Simulation summary

| Crystal | Symmetry | Method | Remark | Energy of mixing from Ag4SnSb and Au4SnSb in the P4mm structure [meV/atom] |
|---|---|---|---|---|
| orthorhombic SnAu₃AgSb | Pmm2 | rMS-RPBEl | doubtful: it includes the strain energy of another functional's geometry | -39.44 |